Simulation summary

formula & symmetry & system & method & remark & result \\
\hline
H-terminated Si(100)-(2×1) with one H per dimer atom & - & reaction Si-H* + V(NMe2)4 → Si-V(NMe2)3* + HNMe2 (ligand exchange on a hydrogen-ended surface), surface cell area 1.18 nm² & rev-vdW-DF2//r2SCAN+rVV10 & not checked against measurements & ΔE$_{ads}$ before reaction (negative if bound) -0.61 eV; ΔE$_{rxn}$ from the separated reactants to the separated products -0.18 eV; pre-desorption reaction energy, from separated reactants to adsorbed products -0.10 eV; E$_{des}$ of the gaseous product -0.08 eV \\
chlorine-terminated m-HfO$_{2}$($\bar{1}$11) with a Cl surface density of 9.2 nm⁻² & - & reaction Hf(OH)2* + Cl* + H2O(g) → Hf(OH)3* + HCl(g) at a top Hf atom (originally bonded to 4 O and 3 Cl), surface unit cell of 1.31 nm² & RPBE//r2SCAN+rVV10 & not checked against measurements; a state may be metastable; includes the strain of a crowded layer; may include a rearrangement of the surface & ΔE of ligand uptake 0.10 eV \\
the gas-phase abstraction W((CH3)3CN)2(N(CH3)2)2 + CH3 → W(CH3C(CH2)(CH3)N)((CH3)3CN)(N(CH3)2)2 + CH4 & - & - & transition-state theory with Eckart tunneling on PBE0-D3(BJ)//ωB97X-D3(BJ) & not checked against measurements & log10(k$_{∞}$/cm³ molecule⁻¹ s⁻¹) at 100 °C -17.7; log10(k$_{∞}$/cm³ molecule⁻¹ s⁻¹) at 200 °C -16.9; log10(k$_{∞}$/cm³ molecule⁻¹ s⁻¹) at 300 °C -16.3; log10(k$_{∞}$/cm³ molecule⁻¹ s⁻¹) at 400 °C -15.8 \\
one O$_{2}$ molecule on defect-free suspended single-layer InSe & - & at the vdW adsorption minimum & r2SCAN+rVV10 & the molecule can also react with the sheet & theoretical E$_{gap}$(Γ) for a sheet supercell of 64 atoms 2.10 eV \\
amorphous ternary oxide containing gallium and zinc in a mole ratio of 5 to 1 & - & Ga atom (bonded to 5 O; 3.36 Å from the defect) at an O vacancy (charge +2; the missing O was bonded to 3 Ga; nearest metals Ga at 1.7 Å, Ga at 2.4 Å, Ga at 2.7 Å, Ga at 2.9 Å and Ga at 3.2 Å) & LAK on r2SCAN geometries & such values missed their lab check; a learned potential made the glass & nuclear quadrupole coupling constant C_Q of ⁷¹Ga 21.6 MHz \\
wurtzite beryllium monoxide & P6$_{3}$mc, #186 & Fe$_\text{Be}$ center & DD-RSH-CAM & a further charge may be stable; this method missed its lab check & lowest stable defect charge state -4 e \\
α-aluminum(III) oxide & - & Ir$_\text{Al}$ center, charge -1, spin 1/2, about C1 symmetry, nucleus: O with 3 Al at 1.82 to 2.01 Å and 1 Ir at 2.08 Å, 2.08 Å from the atom with the most spin & HSE06 & - & isotropic hyperfine parameter a for ¹⁷O -9.40 MHz; uniaxial hyperfine constant b of the oxygen-17 nucleus (A∥ = a + 2b) -1.87 MHz; nuclear quadrupole coupling constant of ¹⁷O 3.01 MHz; η$_{Q}$ 0.81; Voronoi spin population of the atom 0.006 electrons; l = 0 projected spin population in the atom's PAW sphere 0.001 electrons \\
cassiterite (tin(IV) oxide) & - & Tc$_\text{Sn}$ center, charge 0, spin 3/2, about D2h symmetry, nucleus: Sn with 6 O at 2.06 to 2.07 Å, 3.19 Å from the atom with the most spin, mean of 2 alike & r2SCAN on HSE06 geometries & - & Voronoi spin population of the atom 0.012 electrons \\
amorphous InGaZnO_x (In/Ga/Zn molar ratio 2/1/3) & - & Zn atom (bonded to 4 O at 1.95 to 2.03 Å), undefected host, quenched structure no. 4 & HSE06 on r2SCAN geometries & such values missed their lab check; a learned potential made the glass & ⁶⁷Zn quadrupolar coupling constant C_Q 23.4 MHz \\
interstitial Ru in amorphous Sc$_{2}$O$_{3}$ & - & q = +4, midgap Fermi level, mean over the most stable site in each supercell & DD-PBE0 on r2SCAN geometries & not checked against measurements; a learned potential made the glass & solution energy with a gas-phase Ru atom as reference -2.11 eV \\
polar orthorhombic (Pca21) ZrO$_{2}$ with Tb on 18.8% of the cation sites and compensating vacancies on 4.69% of the O sites & - & σ = 0, single SQS configuration, Zr$_{26}$Tb$_{6}$O$_{61}$ & HSE06 on r2SCAN+rVV10 geometries & not checked against measurements; the polar phase is strongly distorted; a more distorted form of the stress-free polar phase is lower; 4f levels left out & theoretical E$_{g}$ (counting any defect levels) 5.0 eV \\
amorphous ternary oxide containing indium and zinc in a mole ratio of 1 to 5 & - & O atom (neighbours Zn at 1.93 Å (which has 4 O), Zn at 1.94 Å (4 O), Zn at 2.01 Å (5 O), Zn at 2.18 Å (5 O)), quenched sample no. 2, free of defects, convolved with a 1 eV broadening function, energies calibrated on the observed peak of ZnO & LAK with a full core hole on r2SCAN geometries & such values missed their lab check; a learned potential made the glass & photon energy at which the O K-edge absorption cross section first reaches 0.25 Mb 531.81 eV; spectral centroid E$_{c}$ of the oxygen K-edge absorption in the range 528 to 548 eV 538.41 eV; oxygen K-edge absorption peak energy (1st of 3 peaks) 533.9 eV; O K-edge NEXAFS peak energy (2nd peak out of 3) 536.1 eV; O K-edge XAS peak energy E$_{peak}$ (3rd of 3) 543.3 eV \\
unmodified tungsten (110) & - & ordered monolayer of the phosphonic acid C18H39O3P (R-PO(OH)2 → RPO3H* + ½ H2, R = octadecyl) & optB88-vdW on rev-vdW-DF2 geometries & not checked against measurements; a small difference, which magnifies errors & energy change per molecule added on taking the packing density from 3.54 to 4.04 per nm² (negative if energy is released) -5.4 eV; energy change per molecule added on taking the packing density from 4.04 to 4.72 per nm² (negative if energy is released) -5.7 eV \\
O vacancy with 2 of its neighboring O swapped for 2 N, near the a-HfO$_{2}$/a-In$_{2}$O$_{3}$ interface & - & depth in a-HfO$_{2}$ = 2.0 Å, relative to interface 1 & r2SCAN & one site in one model; the defect moves or rebonds away from this site; a nearby site is lower; a lower state of another sort isn't counted; includes a wider rearrangement of the stack; an unsure charge correction; the same calculation in HSE06 missed its lab check & E(+6/+3) − E$_{V}$, with E$_{V}$ of amorphous In$_{2}$O$_{3}$ 0.92 eV \\
amorphous InGaZnO_x (In/Ga/Zn molar ratio 1/4/1) & - & O atom (neighbours Ga at 1.80 Å (which has 4 O), Ga at 1.85 Å (4 O), Ga at 1.93 Å (5 O)), quenched sample no. 7, free of defects, convolved with a 1 eV broadening function, energies calibrated on the observed peak of ZnO & LAK with a full core hole on r2SCAN geometries & not checked against measurements; a learned potential made the glass & O K-edge absorption cross section at the 1st of 2 peaks 1.36 Mb; σ$_{peak}$ (O K-edge, 2nd of 2 peaks) 0.48 Mb \\
NbBr$_{5}$ adsorbed on the Si-terminated NbSi$_{2}$(10$\bar{1}$2) surface pre-covered by 5.2 I nm⁻² & - & 1.53 nm² surface supercell & rev-vdW-DF2 & a rough estimate, and no saddle; the path's top lies elsewhere & molecular penetration barrier of the covering layer, gas-phase reference 0.24 eV \\